DFT results

According to r²SCAN, Y2Ni4AgGe3 [P-4m2] has an interband ε2 (0.5 eV) of 73, an interband ε2 (0.75 eV) of 36, an interband ε2 (1 eV) of 25, an interband ε2 (1.25 eV) of 18, an interband ε2 (1.5 eV) of 17 and an interband ε2 (2 eV) of 16.

At the r²SCAN level, Ag<sub>4</sub>GeP<sub>10</sub> [R3m, No. 160] shows an interband ε2 (3 eV) of 10 and an interband ε2 (5 eV) of 13.

According to r²SCAN, Sc<sub>2</sub>ZrAlN [P4/mmm, No. 123] has an interband ε2 (3 eV) of 15 and an interband ε2 (5 eV) of 5.4.

At the r²SCAN level, La<sub>3</sub>Cu<sub>4</sub>Ge<sub>4</sub> [Immm, No. 71] shows an interband ε2 (0.5 eV) of 43, an interband ε2 (0.75 eV) of 32, an interband ε2 (1 eV) of 24, an interband ε2 (1.25 eV) of 20, an interband ε2 (1.5 eV) of 17 and an interband ε2 (2 eV) of 14.

At the r²SCAN level, Ni<sub>5</sub>Zn<sub>4</sub>In [P4/mmm, No. 123] shows an interband ε2 (3 eV) of 6.6 and an interband ε2 (5 eV) of 7.0.

At the r²SCAN level, Th(BH<sub>4</sub>)<sub>3</sub> [Fm-3c, No. 226] shows an interband ε2 (0.5 eV) of 5.8, an interband ε2 (0.75 eV) of 12, an interband ε2 (1 eV) of 1.9, an interband ε2 (1.25 eV) of 2.6, an interband ε2 (1.5 eV) of 4.3 and an interband ε2 (2 eV) of 0.06.

At the r²SCAN level, Ca4PtAu [C2/c] shows an interband ε2 (0.5 eV) of 67, an interband ε2 (0.75 eV) of 51, an interband ε2 (1 eV) of 35, an interband ε2 (1.25 eV) of 23, an interband ε2 (1.5 eV) of 17 and an interband ε2 (2 eV) of 8.8.

According to r²SCAN, Fe<sub>2</sub>NiPdN [P4/mmm, No. 123] has an interband ε2 (0.5 eV) of 38, an interband ε2 (0.75 eV) of 34, an interband ε2 (1 eV) of 36, an interband ε2 (1.25 eV) of 27, an interband ε2 (1.5 eV) of 25 and an interband ε2 (2 eV) of 17.

At the r²SCAN level, Zr4AgC3 [P63/mmc] shows an interband ε2 (3 eV) of 13 and an interband ε2 (5 eV) of 8.1.

At the r²SCAN level, CaMg3Rh4 [P4/mmm] shows an interband ε2 (0.5 eV) of 56, an interband ε2 (0.75 eV) of 39, an interband ε2 (1 eV) of 23, an interband ε2 (1.25 eV) of 13, an interband ε2 (1.5 eV) of 10 and an interband ε2 (2 eV) of 11.

According to r²SCAN, SrRhAl<sub>9</sub> [P6<sub>3</sub>/mmc, No. 194] has an interband ε2 (3 eV) of 18 and an interband ε2 (5 eV) of 5.0.

At the r²SCAN level, Y2ScCu4Ge2Si2 [Immm] shows an interband ε2 (3 eV) of 16 and an interband ε2 (5 eV) of 9.1.

At the r²SCAN level, AgZn<sub>2</sub> [C2/m, No. 12] shows an interband ε2 (0.5 eV) of 67, an interband ε2 (0.75 eV) of 27, an interband ε2 (1 eV) of 13, an interband ε2 (1.25 eV) of 13, an interband ε2 (1.5 eV) of 11 and an interband ε2 (2 eV) of 17.

According to r²SCAN, YAu6In2 [C2/m] has an interband ε2 (3 eV) of 10 and an interband ε2 (5 eV) of 5.6.

At the r²SCAN level, HfTa3B4 [Pmm2] shows an interband ε2 (3 eV) of 14 and an interband ε2 (5 eV) of 12.

According to r²SCAN, TiZn<sub>2</sub>Ga [P4/mmm, No. 123] has an interband ε2 (3 eV) of 11 and an interband ε2 (5 eV) of 19.

According to r²SCAN, CaTiPd<sub>6</sub> [P4/mmm, No. 123] has an interband ε2 (3 eV) of 20 and an interband ε2 (5 eV) of 6.8.

According to r²SCAN, Sr<sub>3</sub>Mg<sub>5</sub>Zn<sub>6</sub> [Immm, No. 71] has an interband ε2 (3 eV) of 8.6 and an interband ε2 (5 eV) of 2.7.

According to r²SCAN, Mo<sub>3</sub>Fe [Cmmm, No. 65] has an interband ε2 (3 eV) of 26 and an interband ε2 (5 eV) of 15.

According to r²SCAN, Ba<sub>2</sub>EuReO<sub>6</sub> [Fm-3m, No. 225] has an interband ε2 (0.5 eV) of 26, an interband ε2 (0.75 eV) of 15, an interband ε2 (1 eV) of 0.22, an interband ε2 (1.25 eV) of 0.01, an interband ε2 (1.5 eV) of 0.00 and an interband ε2 (2 eV) of 0.00.

At the r²SCAN level, Sc<sub>2</sub>Zn<sub>6</sub>Si<sub>3</sub> [P-62m, No. 189] shows an interband ε2 (3 eV) of 20 and an interband ε2 (5 eV) of 11.

At the r²SCAN level, La<sub>2</sub>GeN [Cmcm, No. 63] shows an interband ε2 (3 eV) of 10 and an interband ε2 (5 eV) of 8.6.

At the r²SCAN level, Ba2Ag2Al3 [C2/m] shows an interband ε2 (3 eV) of 9.6 and an interband ε2 (5 eV) of 4.8.

According to r²SCAN, Fe<sub>7</sub>Ga [I4/mmm, No. 139] has an interband ε2 (0.5 eV) of 85, an interband ε2 (0.75 eV) of 61, an interband ε2 (1 eV) of 46, an interband ε2 (1.25 eV) of 27, an interband ε2 (1.5 eV) of 20 and an interband ε2 (2 eV) of 15.

At the r²SCAN level, Ca<sub>2</sub>La<sub>2</sub>Rh<sub>3</sub> [R-3m, No. 166] shows an interband ε2 (3 eV) of 10 and an interband ε2 (5 eV) of 8.7.

At the r²SCAN level, YSc6Se8 [Fm-3m] shows an interband ε2 (3 eV) of 5.2 and an interband ε2 (5 eV) of 8.4.

According to r²SCAN, Sr<sub>2</sub>Cu<sub>2</sub>O<sub>5</sub> [Pbam, No. 55] has an interband ε2 (3 eV) of 3.5 and an interband ε2 (5 eV) of 1.4.

At the r²SCAN level, AuCd<sub>3</sub> [P6<sub>3</sub>cm, No. 185] shows an interband ε2 (3 eV) of 7.1 and an interband ε2 (5 eV) of 1.8.

At the r²SCAN level, Fe2RhPd3 [Cmmm] shows an interband ε2 (3 eV) of 15 and an interband ε2 (5 eV) of 5.5.

At the r²SCAN level, ZrAl<sub>8</sub>C<sub>7</sub> [R-3m, No. 166] shows an interband ε2 (0.5 eV) of 0.42, an interband ε2 (0.75 eV) of 0.23, an interband ε2 (1 eV) of 0.43, an interband ε2 (1.25 eV) of 0.68, an interband ε2 (1.5 eV) of 2.5 and an interband ε2 (2 eV) of 4.2.

At the r²SCAN level, Ni<sub>4</sub>CuAl<sub>3</sub> [P4/mmm, No. 123] shows an interband ε2 (0.5 eV) of 41, an interband ε2 (0.75 eV) of 28, an interband ε2 (1 eV) of 23, an interband ε2 (1.25 eV) of 20, an interband ε2 (1.5 eV) of 18 and an interband ε2 (2 eV) of 11.

According to r²SCAN, Ca<sub>3</sub>Zn<sub>2</sub>Ge<sub>3</sub> [Cmcm, No. 63] has an interband ε2 (0.5 eV) of 6.2, an interband ε2 (0.75 eV) of 10, an interband ε2 (1 eV) of 18, an interband ε2 (1.25 eV) of 15, an interband ε2 (1.5 eV) of 17 and an interband ε2 (2 eV) of 27.